DFT results

HSE06 ΔSCF on r²SCAN+rVV10 geometries gives a Cl atom (bonded to Zr; one of 4 alike) of intact adsorbed ZrCl4 on α-quartz SiO2(10-10) with 7.6 vicinal silanols per nm² (coverage 0.76 per nm²) (remark: not checked against measurements) a Cl 2p3/2 BE shift (reference: Cl attached to Zr in ZrCl4 vapor) of -1.26 eV.
HSE06 ΔSCF on r²SCAN+rVV10 geometries gives a Cl atom (in Cl2P; bonded to P, and to Hf of the surface; one of 2 alike) of reacted PCl3 (split into Cl2P (on Hf and O) and Cl (on Hf)) on bare monoclinic HfO2(-111) (coverage 0.76 per nm²) (remark: not checked against measurements; other products may be lower) a Cl 2p3/2 BE shift (reference: Cl attached to P in PCl3 vapor) of -1.45 eV.
r²SCAN ΔSCF on r²SCAN+rVV10 geometries gives a Cl atom (in Cl2MoO; bonded to Mo, and to Ti of the surface; Cl-Mo 2.41 Å, Cl-surface Ti 2.46 Å) of reacted MoOCl4 (split into Cl2Mo (on Si and Ti), O (on Si and Ti) and 2 × Cl (on Ti)) on clean C54 TiSi2(001) surface (adsorbate coverage of 0.64 per nm²) (remark: not checked against measurements; the thin slab distorts; the surface is metastable, as it has a lower form; other products may be lower) a Cl 2p3/2 BE shift (after adding the work function of the surface without adsorbates, reference: Cl attached to Mo in MoOCl4 vapor) of -3.05 eV, a Cl 2p3/2 BE shift, initial-state part (adsorbate-free surface WF added, reference: Cl bonded to Mo in gas-phase MoOCl4) of -0.99 eV and a Cl 2p3/2 BE shift due to final-state effects, referenced to Cl bound to Mo in MoOCl4 vapor (WF of the adsorbate-free surface added to the BE) of -2.06 eV.
HSE06 ΔSCF on r²SCAN+rVV10 geometries gives a Cl atom (bonded to Zr; 3.9 Å above the adsorbate-free surface's top heavy atom) of intact adsorbed ZrCl4 on clean a-Al2O3 slab (adsorbate coverage of 0.90 per nm²) (remark: not checked against measurements; one small patch, and a learned potential made the glass; at best metastable, as a reacted form is lower) a Cl 2p3/2 BE shift (reference: Cl attached to Zr in ZrCl4 vapor) of -1.88 eV.
r²SCAN ΔSCF on r²SCAN+rVV10 geometries gives a Cl atom (bonded to Al of the surface) of reacted SiMe3Cl (split into C3H9Si (on F) and Cl (on Al)) on (0001) surface of AlN with three fluorine atoms for every four outermost aluminum atoms (adsorbate coverage of 1.00 per nm²) (remark: not checked against measurements; the slab has an unscreened polarization field; other products may be lower) a ΔBE(Cl 2p3/2) relative to gas-phase (CH3)3SiCl (Cl bonded to Si) of -0.62 eV, an initial-state part of the Cl 2p3/2 shift (relative to Cl bonded to Si in gaseous SiMe3Cl) of 0.78 eV and a final-state (screening) part of the Cl 2p3/2 shift (relative to Cl bonded to Si in gaseous SiMe3Cl) of -1.40 eV.
RPBE ΔSCF on r²SCAN+rVV10 geometries gives a Cl atom (bonded to Si) of intact adsorbed SiH3Cl on clean TiN(100) (adsorbate coverage of 0.86 per nm²) (remark: not checked against measurements; at best metastable, as a reacted form is lower; the hole is probably overscreened in this small cell; a charge-transfer final state, so the main line may lie higher) a Cl 2p3/2 BE shift (after adding the work function of the surface without adsorbates, reference: Cl attached to Si in SiH3Cl vapor) of -4.29 eV.
PBEsol ΔSCF on r²SCAN+rVV10 geometries predicts that a Cl atom (in Cl3Hf; bonded to Hf) of the adsorbed product of the step HfCl4 → HfCl3* + Cl* on (110) surface of tungsten with a 2×1 superstructure of oxygen in threefold hollows at half-monolayer coverage (adsorbate coverage of 0.88 per nm²) (remark: not checked against measurements; the product may have lower forms) has a Cl 2p3/2 BE shift (after adding the work function of the surface without adsorbates, reference: Cl attached to Hf in HfCl4 vapor) of -1.92 eV.
HSE06 ΔSCF on r²SCAN+rVV10 geometries gives a Cl atom (bonded to Hf, and to 2 Zn of the surface) of intact adsorbed HfCl4 on wurtzite ZnO(10-10) fluorinated to 11.9 F/nm² (adsorbate coverage of 0.75 per nm²) (remark: not checked against measurements; the surface is metastable, as it has a lower form; at best metastable, as a reacted form is lower; a bond of the surface opens) a Cl 2p3/2 BE shift (reference: Cl attached to Hf in HfCl4 vapor) of 0.03 eV.